With r2SCAN+rVV10, we obtain for Mg2CaAs2 (10-11) [P-3m1] a specific surface energy of 0.71 J m-2.

Calculations on TlAgS [Pnma] with DFT-HSE06 yield a calculated bandgap of 1.07 eV.

With AMSET without the carriers' screening of phonons (r2SCAN's bands fitted to HSE06's, with spin-orbit coupling), we obtain for MgCd2ZnTe4 [I-4] a Fröhlich scattering fraction for holes in the impurity-free crystal at 900 K of 93 %, a thermoelectric power factor (PF) anisotropy ratio, best/worst axis, with hole doping optimized for the best axis (AMSET, T = 900 K) of 1.0, a peak thermoelectric power factor (PF) for holes along the most favorable axis calculated with AMSET at 900 K of 14.3 μW/(cm K²), an AMSET electrical conductivity at 900 K for a hole concentration of 10¹⁹ cm⁻³ of 19 S/cm and a hole mobility at p = 10¹⁹ cm⁻³ and 900 K (AMSET) of 12 cm²/(V s).

With r2SCAN+rVV10, we obtain for Y4N3 [R-3m] a total magnetic moment per atom of 0.00 μB/atom.

With DFT-HSE06, we obtain for Cd2SbAs2I [C2/c] a calculated bandgap of 1.73 eV.

With DFT-r2SCAN, we obtain for Sc4P3S [Cmmm] an e-ph-limited resistivity at 300 K, minimised over current direction of 13.55 μΩ cm.

Calculations on α-La2S3 with Boltzmann equation in r2SCAN yield a fraction of the phonon thermal conductivity carried by interband tunneling at 300 K (r2SCAN BTE) of 8.49 %, a max/min LTC anisotropy at 300 K (DFT-r2SCAN + BTE) of 1.95, a smallest principal value of the lattice thermal conductivity tensor at 300 K calculated with the r²SCAN functional of 1.73 W m⁻¹ K⁻¹, a mean relative phonon linewidth at 300 K (BTE, r2SCAN) of 2.05 % and a κ_l,avg (300 K, phonon BTE, r2SCAN) of 2.43 W m⁻¹ K⁻¹. Measurements on La2S3 (γ, Th3P4-defect structure, I-43d) find a thermal conductivity of 2.3 W/(m K).

With DFT-r2SCAN, we obtain for InCu2BS4 [I-4] a high-frequency dielectric constant ε_∞ (r2SCAN) of 7.72.

Calculations on CuLiK2F6 [Fm-3m] with r2SCAN+U yield a volume per atom of 12.3 A^3/atom.

With strained cells' stresses (r2SCAN+rVV10), we obtain for Cu2MgGeTe4 [I-42m] (temperature: 600, carriers: holes, doping: 19) a longitudinal modulus M passed to AMSET of 81 GPa.

Calculations on Ga2Nb3TaC2 [P3m1] with DFT-r2SCAN yield a formation enthalpy of -0.60 eV atom⁻¹.

Calculations on Na3Sr2TaO6 [C2/m] with PBE0 yield a formation enthalpy of -2.50 eV atom⁻¹.

With DFT-r2SCAN, we obtain for BaGe6N8 [Imm2] a shear modulus of elasticity of 79 GPa and a Young's modulus of 197 GPa.

Calculations on Mo2Mg4O9 [P-3c1] with DFT-HSE06 yield a calculated minimum direct band gap of 1.53 eV, a calculated fundamental gap including spin–orbit effects of 1.46 eV and a crystallographic density D_x of 4.61 g/cc.

Calculations on Be3ZnTe4 [I-42m] with DFT-r2SCAN yield a shear modulus of elasticity of 37 GPa and a Young's modulus of 91 GPa.

Calculations on Ga2GeSe [I-42d] with r2SCANh, of the electrons alone, at long wavelengths yield an optical birefringence of 0.079 and an index of refraction of 3.350.

With DFT-r2SCAN, we obtain for TiP [Fm-3m] (wavelength: 633, thickness: 10) a minimum principal-axis plasma energy ħω_p,min of 5.80 eV, an ω_p,mid/ω_p,max (principal values) of 1, a reflectivity R(λ = 633 nm) of 52 %, a Q_LSP (−ε′/ε″) at 633 nm of 0.07, a color coordinate L* of 73 and a CIE a* of 4.

Calculations on ZrLu2O5 [Cmcm] with DFT-r2SCAN yield a highest Γ-point phonon frequency without LO–TO splitting of 721 1/cm, an absolute Raman efficiency of the dominant line in the 120–400 cm⁻¹ window of 40.1 10⁻⁹ per cm and steradian, a peak area of the strongest Raman mode in the 120–400 cm⁻¹ region normalized to the area of the entire spectrum of 11 % and a differential Raman cross-section per unit volume summed over all non-LO lines between 120 and 400 cm⁻¹ of 155.7 10⁻⁹ per cm and steradian.

With PBEsol, from the optical spectrum, we obtain for PdNb3 [Cmmm] (wavelength: 555, thickness: 200) a conduction-electron plasma energy of 6.05 eV.

With Boltzmann equation in the hybrid HSE06, we obtain for orthorhombic CrVO4 [Cmcm] a fraction of the lattice thermal conductivity due to wave-like tunneling at 300 K with the HSE06 hybrid functional of 0.85 % and a mode-averaged phonon linewidth normalized by frequency at 300 K with the HSE06 hybrid functional of 0.7 %.

With rev-vdW-DF2, we obtain for MgNaSb [P4/nmm] a total magnetic moment per atom of 0.00 μB/atom.

With DD-r2SCANH with spin-orbit coupling, we obtain for AgBC4N4 [P-43m] a calculated bandgap of 8.38 eV.

With DFT-HSE06, we obtain for ScSbTe3 [Pnma] a calculated bandgap of 1.16 eV.

Calculations on PdFe5 [Cmmm] with DFT-r2SCAN yield a shear modulus of elasticity of 58 GPa and a Young's modulus of 156 GPa.